Computed values

Compound	Space group	System	Method	Result
Ta3Al	Cmcm	(010) surface, 9.5 Å film	r2SCAN	density of states within about 0.2 eV of the Fermi level 0.811 states/eV per atom
trigonal SrRuTeO6	P312	neutral Te_{i} center, supercell of 27 atoms	PBEsol	net spin moment of the cell 2 μB; largest spin moment on one atom 1.037 μB
hexagonal ZrCu2Ga(10-10)	P6_3/mmc	3.6 Å thin film	SG4	work function 3.6 eV
tetragonal YCu4(001)	I4/mmm	8.9 Å thin film	HSE06	work function 3.3 eV